Calculations on NaCaCuF$_6$ (space group P-31c, no. 163) with HSE06 yield a calculated band-gap energy of 4.18 eV.
With r2SCAN, we obtain for ScNb$_5$C$_3$ (space group C2/m, no. 12) a calculated band-gap energy of 0.00 eV.
With r2SCAN, we obtain for antiperovskite Nd3InN (space group Pm-3m) a C11 of 166 GPa, a C12 of 38.5 GPa and a C44 of 52.7 GPa.
With r2SCAN+U, we obtain for CuFe$_3$(PO$_4$)$_4$ (space group Pm, no. 6) a V$_{zz}$ at the Cu nucleus of 4.25 ×10²¹ V/m², an EFG asymmetry (Cu) of 0.57, a magnitude of the Cu quadrupole coupling constant of 22.6 MHz and a highest zero-field quadrupole resonance frequency of the Cu nuclei of 11.9 MHz.